When the etch step (*NH)SiF2(CH3) + HF(g) + NH3(g) → *NH2 + NH3(g) + SiF3(CH3)(g) (HF breaking the last Si-N back bond, with NH3 as the proton's relay) on α-cristobalite SiO2 cut along the (101) plane and hydroxylated to 4.9 Q³ Si–OH groups per nm² (periodic slab with a lateral area of 1.63 nm²) is calculated with transition-state theory on rev-vdW-DF2//r²SCAN+rVV10 (remark: r2SCAN+rVV10 missed its lab check on barriers; a lower path may exist; a proton is already shared or passed in the adsorbed state; the products lie above the transition state), the log₁₀[k(25 °C)/s⁻¹] for reaction from the adsorbed complex is 3.8, the log₁₀[k(250 °C)/s⁻¹] for reaction from the adsorbed complex is 8.0 and the log₁₀[k(600 °C)/s⁻¹] for reaction from the adsorbed complex is 10.2.